Simulation summary

A substitutional tin impurity at the niobium site in SrAlNbO5 (strontium aluminum niobium oxide) [C2/c] (1 in 4) was studied in r²SCAN, where its energy of substitution equals 6.43 eV. A substitutional tantalum impurity at the strontium site in Sr-Pd compound Sr2Pd3 [C2/c] (1 in 12) was studied in r²SCAN+rVV10 (remark: doubtful: it includes the strain energy of another functional's geometry), where its energy of substitution equals 3.16 eV. Within r²SCAN, Au substituting for Pt (site 1 of 2) in CrPt4 [C2/m] (1 in 24) is found to have an energy of substitution of 0.41 eV. Within SevenNet-l3i5 (machine-learned potential), a substitutional indium impurity at the aluminum site in ZnAl2Te4 (zinc aluminum telluride) [P-42m] (1 in 8) is found to have an energy of substitution of 0.37 eV. A substitutional chromium impurity at the germanium site in Cu2ZnGeTe4 [I-4] (1 in 4) was studied in HSE06 (remark: doubtful: it includes the strain energy of another functional's geometry), where its energy of substitution equals 0.58 eV. Mn substituting for Zr (12-fold site) in Zr5Te4 [I4/m] (1 in 15) was studied in MACE-MPA-0 (machine-learned potential), where its energy of substitution equals 1.41 eV. Within HSE06, P substituting for Si (next to 3 C) in Ge2SiC [Pm] (1 in 6) is found to have an energy of substitution of 1.81 eV. A substitutional copper impurity at the zirconium site in 1T-zirconium(IV) telluride [P-3m1] (1 in 9) was studied in HSE06 (remark: doubtful: it includes the strain energy of another functional's geometry), where its energy of substitution equals 4.47 eV. Within MACE-MPA-0 (machine-learned potential), a substitutional gold impurity at the palladium site (next to 10 Pd and 2 V) in V-Pd compound VPd8 [I4/mmm] (1 in 24) is found to have an energy of substitution of 0.04 eV. Within PBEsol, a substitutional zirconium impurity at the lanthanum site in CaLaCo4Ge4 (calcium lanthanum cobalt germanide) [P4/mmm] (1 in 4) is found to have an energy of substitution of 0.67 eV. A substitutional phosphorus impurity at the sulfur site (next to 2 Pt and 1 Zr) in ZrPt3S3Se5 [Pm] (1 in 6) was studied in SevenNet-l3i5+D3(BJ) (machine-learned potential), where its energy of substitution equals 0.79 eV. A substitutional tantalum impurity at the niobium site in Y-Nb-Al compound YNb2Al4 [I4/mmm] (1 in 8) was studied in OFR2 (remark: doubtful: it includes the strain energy of another functional's geometry), where its energy of substitution equals 0.16 eV.